Calculated properties

Q: What does PBEsol give for orthorhombic S5 Ta2 [Pmmn, No. 59] (remark: doubtful)?
A: The average ε∞ is 8.346 and the n∞ (orientational average) is 2.889.